Crystal  Method  Shortest bond from adsorbate Al to surface W [Å]  Shortest bond from adsorbate H to surface W [Å]  Al-F bond length within the adsorbate [Å]  Al-H bond length within the adsorbate [Å]
AlHF/W(110) adsorption system  rev-vdW-DF2  2.60  1.82  1.66  1.80